Simulation summary

Within MACE-MPA-0 (machine-learned potential), the (100) surface of MoOS in Cmmm (10.4 Å film) is found to have a surface energy σ of -0.30 J/m2.
Within LDA, the (001) surface of alpha-cristobalite GeO2 in P41212 (7.3 Å film) is found to have a surface energy σ of 1.79 J/m2.
a CrSnO$_4$(100) slab in Cmmm (thickness t = 9.8 Å) was studied in PBEsol+U (remark: doubtful: it includes the strain energy of another functional's geometry), where its surface energy σ equals 1.28 J/m2.
Within PBE+D3, an InGa$_2$Al$_2$Sb$_5$(100) slab in Imm2 (thickness t = 6.7 Å) (remark: doubtful: it includes the strain energy of another functional's geometry) is found to have a surface energy σ of 0.64 J/m2.
Within PET-OMat-S (machine-learned potential), a CSi$_7$(11$\bar{2}$0) slab in R3m (thickness t = 5.5 Å) is found to have a surface energy σ of 1.03 J/m2.
Within MACE-MPA-0 (machine-learned potential), the (10-10) surface of PtTe2 in P-3m1 (3.5 Å film) is found to have a surface energy σ of 0.31 J/m2.
a trigonal tellurium(0001) slab (thickness t = 11.9 Å) was studied in r2SCAN (remark: doubtful: it includes the strain energy of another functional's geometry), where its surface energy σ equals 0.27 J/m2.
a wurtzite cadmium(II) telluride(10$\bar{1}$0) slab in P6$_3$mc (thickness t = 12.1 Å) was studied in PBE, where its surface energy σ equals 0.18 J/m2.
a ZrNi$_4$As$_2$(001) slab in P4$_2$/mnm (thickness t = 5.6 Å) was studied in PET-OMat-S (machine-learned potential), where its surface energy σ equals 1.61 J/m2.
a VTaO$_4$(100) slab in I$\bar{4}$m2 (thickness t = 7.7 Å) was studied in SevenNet-l3i5 (machine-learned potential), where its surface energy σ equals 0.76 J/m2.
The (001) surface of WMoC in P21212 (6.0 Å film) was studied in r2SCAN, where its surface energy σ equals 3.37 J/m2.
a BaPbSSe(11$\bar{2}$0) slab in R3m (thickness t = 9.0 Å) was studied in SevenNet-0 (machine-learned potential), where its surface energy σ equals 0.34 J/m2.